Simulation summary

gas-phase reaction Se(tBu)2 → SeH(tBu) + Me2C=CH2 by ωB97M(2)//PBE0-D3(BJ) (remark: not checked against measurements) -> reaction enthalpy at 298 K 72.2 kJ/mol
gaseous SnH2Et2⁺, doublet, cation of: diethyldihydridotin by ωB97X-D3(BJ) -> zero-point energy 3.866 eV
Si(100)(2×1)-Cl, one Cl atop each dimer atom, etch step (*Si)2SiCl2 → the surface without it + SiCl2(g) (SiCl2 leaving; once the site has reacted with 1 Cl2), surface area of 1.18 nm² per cell by r²SCAN+rVV10 (remark: includes the strain of a crowded layer) -> Si-Si distance at the transition state (a bond that the reaction breaks, shorter of two) 3.35 Å, Si-Si distance at the transition state (a bond that the reaction breaks, longer of two) 4.28 Å, lower bound on the transition state's imaginary frequency 34 cm-1
β-trisilicon tetranitride, Al replacing Si, total magnetic moment 1 μB for q = 0 and 0 μB for q = -1 by r²SCAN (remark: from an extrapolated curve; such barriers missed their lab check, and real ones can be far lower) -> classical capture barrier from the configuration-coordinate curves (hole capture at charge -1) 0.02 eV, Marcus capture barrier (hole capture at charge -1) 0.03 eV
monoclinic Hf₀.₅Zr₀.₅O₂ of space group P21/c doped with V at a 12.5% cation-site fraction and N at a 6.25% anion-site fraction, fully relaxed, single Hf₁₄Zr₁₄V₄O₆₀N₄ SQS by GGA-PBEsol -> mean static permittivity (at fixed strain) 22.6, lowest principal static permittivity (at fixed strain) 17.3, middle principal static permittivity (at fixed strain) 23.4, highest principal static permittivity (at fixed strain) 27.0
amorphous oxide with a metal composition of In:Ga:Zn = 1:3:6, Zn atom (bonded to 4 O; 3.34 Å from the defect) at an O vacancy (charge 0; the missing O was bonded to 2 In, 1 Ga and 1 Zn; nearest metals Zn at 1.8 Å, In at 1.8 Å, Ga at 2.3 Å, In at 2.6 Å and Zn at 3.3 Å) by r²SCAN (remark: not checked against measurements; a learned potential made the glass; it may ionize in a larger cell; with the core hole its sign may differ) -> initial-state Zn 1s binding-energy shift (relative to its element's mean in the defect-free film) 0.06 eV, initial-state Zn 1s binding-energy shift (relative to the same atom without the defect) 0.12 eV
gaseous hexane, C atom (bonded to 2 H and 2 C; the lower in binding energy of 2 such; one of 2 alike), isolated-molecule calculation by RPBE ΔSCF on r²SCAN+rVV10 geometries -> core-level C 1s binding energy (from the vacuum level, calibrated to one measured line) 290.22 eV, core-level C 1s binding-energy shift (relative to C bonded to 4 H in gaseous CH4) -0.62 eV
amorphous In-Zn oxide (In:Zn = 1:3), O atom (bonded to 2 In and 2 Zn; 3.69 Å from the defect) at interstitial H (charge +1; as a hydroxyl; nearest metals Zn at 2.4 Å, Zn at 2.4 Å, Zn at 2.5 Å, Zn at 2.9 Å and Zn at 2.9 Å) by r²SCAN (remark: not checked against measurements; a learned potential made the glass; without the cell's charged background, about 0.2 eV higher per unit of positive charge; with the core hole its sign may differ) -> initial-state O 1s binding-energy shift (relative to its element's mean in the defect-free film) 0.27 eV, initial-state O 1s binding-energy shift (relative to the same atom without the defect) 0.16 eV
CoCp(CO)2 adsorbed on bare Ge(100), with buckled dimers (p(2×2)), coverage 0.78 per nm², intact by RPBE-D3//r²SCAN+rVV10 (remark: the same calculation in r2SCAN+rVV10 missed its lab check) -> adsorption energy (negative if bound) -0.94 eV
hydrolysis of the Si–Cl bond in SiH₂(SiH₃)–Cl (a cluster model of halogen-etched silicon) in aqueous solution, model with 3 extra explicit waters, reacting associatively in pure water by ωB97M-V/SMD//B3LYP-D4 (remark: this method missed its lab check) -> electronic energy of the reactant complex relative to the separated reactants -23.4 kJ/mol, electronic energy of the intermediate relative to the separated reactants (adduct) -33.7 kJ/mol, electronic energy of the second transition state relative to the separated reactants (Si-Cl breaks and 2 H transfers) -21.6 kJ/mol, electronic energy of the product complex relative to the separated reactants -41.0 kJ/mol
titanium monosilicide (TiSi) in Pnma, #62, freestanding nanowire (growth direction [001], diameter 0.82 nm), 18-atom Ti₉Si₉ repeat unit by r²SCAN (remark: this method missed its lab check on elements' work functions; magnetic here, unlike the bulk, perhaps spuriously) -> work function 4.13 eV
gaseous Ga(EtCp)Me, name: (ethylcyclopentadienyl)(methyl)gallium by ωB97X-D3(BJ) -> Hirshfeld charge on the Ga atom 0.28 e, Hirshfeld charge on the ethylcyclopentadienyl ligand -0.15 e, Hirshfeld charge on the methyl ligand -0.13 e, Hirshfeld spin population on the Ga atom 0.60, Hirshfeld spin population on the ethylcyclopentadienyl ligand 0.15, Hirshfeld spin population on the methyl ligand 0.25
amorphous form of InGaZnO₄, In atom (with a share of the trapped electrons; neighbours O at 2.07, 2.17 and 2.19 Å; nearest metal Ga at 2.66 Å; 1.62 Å from the defect) at an O vacancy (charge 0; the missing O was bonded to 1 In, 1 Ga and 1 Zn; nearest metals In at 1.6 Å, Ga at 1.7 Å, Zn at 2.2 Å, Zn at 3.0 Å and Ga at 3.6 Å) by r²SCAN (remark: not checked against measurements; a learned potential made the glass; with the core hole its sign may differ) -> initial-state In 1s binding-energy shift (relative to its element's mean in the defect-free film) 0.66 eV, initial-state In 1s binding-energy shift (relative to the same atom without the defect) 0.28 eV
interstitial B in the Ta(110) subsurface, B areal density 1.6 nm⁻², energetically preferred site between 2.15 and 4.3 Å deep by BEEF-vdW on rescaled rev-vdW-DF2 geometries (remark: the same calculation in rev-vdW-DF2 missed its lab check on pure metals) -> absorption energy (B taken from gaseous BH3 minus 3/2 H2, negative if exothermic) -0.84 eV, energy relative to B on the surface 0.13 eV
gaseous SiO, name: silicon monoxide by ωB97M-V//ωB97X-D3(BJ) -> O 2p share of the orbital emptied by vertical ionization 50 %, Si 3s share of the orbital emptied by vertical ionization 29 %, Si 3p share of the orbital emptied by vertical ionization 16 %, root-mean-square radius of the orbital emptied by vertical ionization 1.5 Å
*Al(C₂H₅)₃I → *Al(C₂H₅)₃ + *I on Al₃Ti(110) (Al-terminated) by r²SCAN+rVV10//rev-vdW-DF2 (remark: the same calculation in rev-vdW-DF2 missed its lab check; only an estimate, as no saddle converged; a reactant or product has no intact minimum) -> activation barrier from the adsorbed reactant 0.41 eV
isolated neutral Cr–Cs atom pair, lowest electronic state found, head-on collision, vs. center-of-mass energy by scalar-relativistic LDA (remark: not checked against measurements) -> distance of closest approach (at 1 eV) 2.156 Å, distance of closest approach (at 3 eV) 1.955 Å, distance of closest approach (at 10 eV) 1.682 Å, distance of closest approach (at 30 eV) 1.414 Å, distance of closest approach (at 100 eV) 1.118 Å, distance of closest approach (at 300 eV) 0.866 Å
4H-SiC:Ga (P63mc, [Ga] = 1.3×10²¹ cm⁻³, 2.78% of C sites), neutral dopants periodically arranged on hexagonal sites (4 Si neighbors, symmetry 3m), undoped lattice constants from r2SCAN, SOC omitted by LAK on r²SCAN geometries (remark: not checked against measurements; another form is close in energy, and other methods may prefer it) -> magnetic moment per dopant 1 μB, magnetic moment on Ga 0.27 μB, magnetic moment on Ga's neighbors 0.17 μB
*CH₂ → *CH + *H over Ru(10-15) by harmonic transition-state theory on rev-vdW-DF2 (remark: this method missed its lab check on barriers) -> log10 of the forward rate constant in s⁻¹ (200 °C) 10.4, log10 of the forward rate constant in s⁻¹ (300 °C) 10.8, log10 of the forward rate constant in s⁻¹ (400 °C) 11.2, log10 of the backward rate constant in s⁻¹ (300 °C, per site at unit coverages) 5.0
nickel monoaluminide (NiAl) in Pm-3m, #221, Ni randomly substituted for Al, Al-site fraction 24%, overall site fraction 11.8/100 by GGA-PBEsol (remark: a cell changed shape, which a film might not allow) -> root-mean-square displacement of the atoms from their lattice sites 0.09 Å, largest principal strain against the perfect crystal at equal volume (in any cell, uncertain by up to 2 points) 7.4 %
C15 Ir₂Y in Fd-3m, #227, crystal structure from r2SCAN by PBEsol + Boltzmann transport with a constant mean free path (remark: the same calculation in r2SCAN missed its lab check; the mean Hall coefficient's sign depends on the scattering that is assumed) -> ordinary weak-field Hall coefficient at 295 K (negative if electron-like) 5.14 ×10⁻¹⁰ m³/C
ligand exchange reaction [Ru(H₂O)₆]³⁺ + C₂H₃O₂⁻ → [Ru(C₂H₃O₂)(H₂O)₅]²⁺ + H₂O in water, ligand, in any protonation state: acetate by PBE0-D3(BJ)/SMD//B3LYP-D4 with no outer waters (remark: the same calculation in ωB97M-V/SMD missed its lab check; the method's mean absolute error on like measurements is 8.8 log units) -> log10 of the binding constant at 25 °C 17.4
gas-phase ligand-exchange TS for ZnCl₂ + Si₂H₆ → ZnHCl + SiH₃SiH₂Cl, along the singlet reaction coordinate by ωB97X-D3(BJ) -> Si-Cl distance (forming bond) 2.34 Å, Si-Cl Mayer bond order (forming bond) 0.65
otherwise H-covered Si(001)-2×1, reaction SiH3CH3(g) → SiH2CH3* + H* (dissociative adsorption) at the two atoms of one dimer (bare Ge and bare Ge), 2.36 nm² cell by HSE06-D3(BJ)//r²SCAN+rVV10 (remark: r2SCAN+rVV10 missed its lab check on barriers) -> activation barrier (from the adsorbed state) 0.55 eV, transition-state energy (relative to the separated reactants) 0.00 eV, reverse barrier 1.99 eV, overall barrier (largest rise from any state to a later one) 0.55 eV
bilayer of α-In2Se3-type In2S3 (fourfold side down) in AbBcA CbBaC stacking, site order: bottom to top, uppercase = anion by r²SCAN+rVV10 (remark: rough, as the gap is nearly or fully closed; a layer's own planes slip at some shifts, so it may keep its form only by symmetry) -> interlayer spacing between the facing atomic planes 3.004 Å, interlayer shear mode of rigid layers 15.0 cm-1, interlayer breathing mode of rigid layers 25.6 cm-1
unsupported 8-cation-layer Hf₀.₅Zr₀.₅O₂ (011) slab cleaved from the monoclinic P21/c phase, alternately stacked Hf and Zr planes, 2 F replacing one O at a coverage of 2 substitution(s) per 38 Å² cell on each face by one-shot HSE06 on r²SCAN+rVV10 orbitals and geometries (remark: this method missed its lab check; the k-mesh can miss a band edge) -> ionisation energy (from the bulk band edge, mean of both faces) 10.38 eV
w-aluminium nitride, P replacing Al, 1×10²⁰ cm⁻³ defects in the -2 charge state, P displaced from the lattice site on relaxation, without phonon–carrier scattering by r²SCAN + T-matrix and Boltzmann transport (remark: this method missed its lab check on dopants that give free carriers; the defect's scattering is probably a little low) -> mean phonon-defect scattering rate (2 THz) 7.5 ns⁻¹, mean phonon-defect scattering rate (3 THz) 260 ns⁻¹, mean phonon-defect scattering rate (4 THz) 81 ns⁻¹, mean phonon-defect scattering rate (6 THz) 160 ns⁻¹, mean phonon-defect scattering rate (8 THz) 200 ns⁻¹, mean phonon-defect scattering rate (12 THz) 180 ns⁻¹
cleavage of the Si–O bond by H₂SO₄ in water for the Si(OSiH₃)₂F-OSiH₃ cluster model of SiO₂, explicit solvation by 3 extra waters, 1 molar etchant in preassociated form, associative channel by PBE0-D3(BJ)/SMD//B3LYP-D4 (remark: this method missed its lab check) -> Gibbs energy barrier at 25 °C (largest rise from the reactants or any minimum reached first) 78.3 kJ/mol, log10 of the Eyring rate per bond in s⁻¹ (25 °C, 1 mol/L of preassociated etchant) -0.9
HfO₂(-111) (monoclinic, hydroxylated, 2.3 terminal OH nm⁻² + 2.3 bridging OH nm⁻²), C atom (bonded to H, N and C) of intact adsorbed pyrrole, at a coverage of 0.76/nm² by HSE06 ΔSCF on r²SCAN+rVV10 geometries (remark: its lab check passed, but had no case like this) -> core-level C 1s binding energy (from the vacuum level of the adsorbate-free surface, calibrated to one measured line) 290.39 eV
hafnon (hafnium(IV) silicate), vacancy–N defect pair (V_O–N_O), charge 0, spin 1/2, about Cs symmetry, nucleus: Hf with 7 O at 2.04 to 2.23 Å, 3.71 Å from the atom with the most spin by PBEsol on HSE06 geometries (remark: this charge is never the stable one) -> net spin on the atom (in its Voronoi cell) 0.121 electrons
the gas-phase reaction SiMe3(NC4H8) + H2O → SiMe3(OH) + pyrrolidine, NC4H8: pyrrolidino by transition-state theory on ωB97M(2)//PBE0-D3(BJ) (remark: not checked against measurements; the barrier from the reactants' complex may be much higher) -> log10 of the rate per molecule in s⁻¹ under 100 Pa of the co-reactant (200 °C) -7.4, log10 of the rate per molecule in s⁻¹ under 100 Pa of the co-reactant (300 °C) -5.8, log10 of the rate per molecule in s⁻¹ under 100 Pa of the co-reactant (400 °C) -4.6
gaseous RuF6, name: ruthenium hexafluoride by ωB97M-V//ωB97X-D3(BJ) (remark: not checked against measurements; far from the other functionals) -> adiabatic electron affinity 6.97 eV, anion vertical detachment energy 7.24 eV